DFT results

crystal; symmetry; case; theory; remark; specific surface energy [J m-2]
Sc2Ga3AlN6; Cmmm; (010) surface, 19.2 Å film; PBEsol; -; 0.90
LaRhGe₂; Cmcm; (001) face, 4.3 Å film; HSE06; doubtful: it includes the strain energy of another functional's geometry; 1.24